Calculations on Au5MgSr (I-4m2) with OFR2 (remark: doubtful: it includes the strain energy of another functional's geometry) yield an E_form of -0.54 eV/atom.
Calculations on InBa3O (Pm-3m) with PBEsol yield an E_form of -1.28 eV/atom.
With r2SCAN-L, we obtain for W2SiP (P4mm) an E_form of -0.17 eV/atom.
With LDA, we obtain for TiSn2S2Se4 (C2/m) (remark: doubtful: it includes the strain energy of another functional's geometry) an E_form of -0.59 eV/atom.
Calculations on ZnAuMg2Ba (I4mm) with PBEsol yield an E_form of -0.37 eV/atom.
With SevenNet-0 (machine-learned potential), we obtain for AlBaSr2 (P4mm) an E_form of -0.05 eV/atom.
With r2SCAN+D3(BJ)-ATM, we obtain for W4Zn3MgO16 (P2) (remark: doubtful: it includes the strain energy of another functional's geometry) an E_form of -2.28 eV/atom.
Calculations on AgHf4C2S (P-6m2) with HSE06 yield an E_form of -0.99 eV/atom.
With PBEsol, we obtain for BeHg4S4Te (Imm2) an E_form of -0.27 eV/atom.
Calculations on MoNiCu (I4mm) with LDA yield an E_form of 0.07 eV/atom.
Calculations on AgScF4 (P4/mmm) with RPA@r2SCAN yield an E_form of -3.07 eV/atom.
With HSE06, we obtain for VCo2Si2 (I4/mmm) an E_form of -0.16 eV/atom.
With r2SCAN, we obtain for ZnInAlSeS3 (P1) an E_form of -0.99 eV/atom.
Calculations on Pt4MoHf (Pmmm) with vdW-DF-cx yield an E_form of -0.69 eV/atom.
Calculations on ScYLa2O6 (P1) with SevenNet-0 (machine-learned potential) yield an E_form of -3.53 eV/atom.
Calculations on ZnAlV6 (Amm2) with PBEsol yield an E_form of -0.06 eV/atom.